DFT results

- lithium iodide (space group I4/mmm): r²SCAN+rVV10 calculated VBM–CBM gap 4.54 eV [observed: LiI (Fm-3m): band gap 6.0 eV]